{"formula": "SnSi2Ge3", "sg": "I-4m2", "case": "(100) surface, 4.1 Å film, hydrogen-capped", "xc": "PBEsol", "ionization potential (IP) [eV]": 4.67}
{"formula": "iron selenide", "case": "phosphorus dopant on a selenium site in a sheet, dopant: P, 25%", "xc": "PBE", "remark": "doubtful", "density of states within about 0.4 eV of the Fermi energy [states/eV per atom]": 0.872}
{"formula": "ordered In₀.₅Ga₀.₅AlO₃", "sg": "R3, no. 146", "xc": "MACE-MPA-0 (machine-learned potential)", "GH [GPa]": 94.74, "Young's modulus (Voigt–Reuss–Hill average) [GPa]": 244.7, "elastic stiffness c11 [GPa]": 355.3, "elastic stiffness c12 [GPa]": 155.9, "elastic stiffness c13 [GPa]": 108.5, "elastic stiffness c33 [GPa]": 312.8}
{"formula": "B₃C₆N₂P", "sg": "P1, no. 1", "case": "oxygen dopant on a nitrogen site (site 2 of 2), 1 in every 8 substituted", "xc": "PBEsol", "energy of substitution [eV]": 0.16}